formula	symmetry	theory	volume [A^3/atom]
orthorhombic InTaN₂	Pna2₁	r2SCAN	21.2
monoclinic Cd₁₄SnSe₁₆	Cm	r²SCAN+rVV10	28.4